{"formula": "isolated Cu adatom at an Mn-alloyed close-packed step edge on Cu(100) (Mn in alternate edge sites)", "xc": "transition-state theory on RPBE with PBEsol's prefactor", "remark": "the same calculation in r2SCAN+rVV10 missed its lab check on barriers; the added element's arrangement is assumed", "on-terrace surface-diffusion hopping rate per path at 25 °C [s⁻¹]": 6400, "on-terrace surface-diffusion hopping rate per path at 100 °C [s⁻¹]": 370000, "on-terrace surface-diffusion hopping rate per path at 250 °C [s⁻¹]": 3.8e+07, "on-terrace surface-diffusion hopping rate per path at 400 °C [s⁻¹]": 4.9e+08}
{"formula": "a single Cu adatom at a close-packed step of Mo(110)", "xc": "transition-state theory on PBEsol with r2SCAN+rVV10's prefactor", "remark": "the same calculation in r2SCAN+rVV10 missed its lab check on barriers", "on-terrace surface-diffusion hopping rate per path at 25 °C [s⁻¹]": 3.7e+07, "on-terrace surface-diffusion hopping rate per path at 100 °C [s⁻¹]": 2.9e+08, "on-terrace surface-diffusion hopping rate per path at 250 °C [s⁻¹]": 3e+09, "on-terrace surface-diffusion hopping rate per path at 400 °C [s⁻¹]": 1.1e+10}
{"formula": "isolated Cu adatom on Ir(111) at an A step (square microfacet)", "xc": "transition-state theory on PBEsol with r2SCAN+rVV10's prefactor", "remark": "the same calculation in r2SCAN+rVV10 missed its lab check on barriers; only a scale, as the barrier is under 3 kT", "on-terrace surface-diffusion hopping rate per path at 400 °C [s⁻¹]": 1.3e+11}
{"formula": "single Rh adatom at an Sn-substituted B-type step of Rh(111), with every second edge atom replaced by Sn", "xc": "transition-state theory on RPBE with PBEsol's prefactor", "remark": "the same calculation in r2SCAN+rVV10 missed its lab check on barriers; the adatom is metastable, as it's lower once it enters or rearranges the surface; the added element's arrangement is assumed", "on-terrace surface-diffusion hopping rate per path at 25 °C [s⁻¹]": 3.4e+09, "on-terrace surface-diffusion hopping rate per path at 100 °C [s⁻¹]": 1.2e+10, "on-terrace surface-diffusion hopping rate per path at 250 °C [s⁻¹]": 5.4e+10}
{"formula": "single Ru atom adsorbed at a close-packed step of W(110)", "xc": "transition-state theory on PBEsol with r2SCAN+rVV10's prefactor", "remark": "the same calculation in r2SCAN+rVV10 missed its lab check on barriers", "on-terrace surface-diffusion hopping rate per path at 25 °C [s⁻¹]": 0.00014, "on-terrace surface-diffusion hopping rate per path at 100 °C [s⁻¹]": 0.24, "on-terrace surface-diffusion hopping rate per path at 250 °C [s⁻¹]": 1200, "on-terrace surface-diffusion hopping rate per path at 400 °C [s⁻¹]": 130000}
{"formula": "isolated Al adatom on Ru(0001) at an A step (square microfacet)", "xc": "transition-state theory on PBEsol", "remark": "the same calculation in r2SCAN+rVV10 missed its lab check on barriers", "on-terrace surface-diffusion hopping rate per path at 25 °C [s⁻¹]": 2.1e+09, "on-terrace surface-diffusion hopping rate per path at 100 °C [s⁻¹]": 9.5e+09, "on-terrace surface-diffusion hopping rate per path at 250 °C [s⁻¹]": 5.3e+10, "on-terrace surface-diffusion hopping rate per path at 400 °C [s⁻¹]": 1.4e+11}
{"formula": "isolated Ni adatom on Co(0001) at an A step (square microfacet)", "xc": "transition-state theory on RPBE", "remark": "the same calculation in r2SCAN+rVV10 missed its lab check on barriers", "on-terrace surface-diffusion hopping rate per path at 25 °C [s⁻¹]": 7.9e+09, "on-terrace surface-diffusion hopping rate per path at 100 °C [s⁻¹]": 2.5e+10, "on-terrace surface-diffusion hopping rate per path at 250 °C [s⁻¹]": 9.5e+10}
{"formula": "Pt/Pt(111), single adatom at an A-type step", "xc": "transition-state theory on PBEsol", "remark": "the same calculation in r2SCAN+rVV10 missed its lab check on barriers", "on-terrace surface-diffusion hopping rate per path at 25 °C [s⁻¹]": 3.2e+07, "on-terrace surface-diffusion hopping rate per path at 100 °C [s⁻¹]": 2.9e+08, "on-terrace surface-diffusion hopping rate per path at 250 °C [s⁻¹]": 3.6e+09, "on-terrace surface-diffusion hopping rate per path at 400 °C [s⁻¹]": 1.5e+10}
{"formula": "isolated Ru adatom on Ag(111) at an A step (square microfacet)", "xc": "transition-state theory on RPBE with r2SCAN+rVV10's prefactor", "remark": "the same calculation in r2SCAN+rVV10 missed its lab check on barriers; the adatom is metastable, as it's lower once it enters or rearranges the surface; only a scale, as the barrier is under 3 kT", "on-terrace surface-diffusion hopping rate per path at 25 °C [s⁻¹]": 8.6e+10, "on-terrace surface-diffusion hopping rate per path at 100 °C [s⁻¹]": 1.4e+11, "on-terrace surface-diffusion hopping rate per path at 250 °C [s⁻¹]": 2.5e+11, "on-terrace surface-diffusion hopping rate per path at 400 °C [s⁻¹]": 3.4e+11}